Computed values

According to r2SCAN meta-GGA, Mo7B2 [Pmmm] has a volumetric mass density of 9.41 g/cc, an energy relative to the most stable decomposition products of 218 meV atom⁻¹, an E_coh per atom of 5.77 eV/atom and a DOS at E_F of 0.75 per eV per atom.